DFT results

| Compound | Symmetry | Method | Result |
|---|---|---|---|
| Mn2TeO6 | P312, No. 149 | r²SCAN+rVV10 | maximum atomic magnetic moment μ_max 4.18 μB; magnetization 0.00 T; energy of the lowest non-ferromagnetic order relative to the ferromagnetic state -7 meV per magnetic atom |
| YbCuSi | P6_3/mmc, No. 194 | r2SCAN | maximum atomic magnetic moment μ_max 0.38 μB; magnetization 0.00 T; absolute spin polarisation at the Fermi level 0.0 %; energy of the lowest non-ferromagnetic order relative to the ferromagnetic state -2 meV per magnetic atom |